First-principles data

ordered CdTe<sub>0.75</sub>S<sub>0.25</sub> in I-42m by r2SCAN -> density 5.51 g/cm³, energy above competing phases 19 meV/atom, cohesive energy 2.36 eV/atom
MgNiSb2O7 in P-1 by r2SCAN+U -> density 5.90 g/cm³, energy above competing phases 64 meV/atom
MnI<sub>2</sub> in P-3m1 by r2SCAN+rVV10 -> density 5.09 g/cm³, energy above competing phases -313 meV/atom, cohesive energy 2.91 eV/atom [measured: density 5.01 g/cm³, cohesive energy 2.64 eV per atom (heats of formation)]
TbCo2P in Pnma, no spin by r2SCAN -> density 9.12 g/cm³, states at Fermi level 0.803 per eV per atom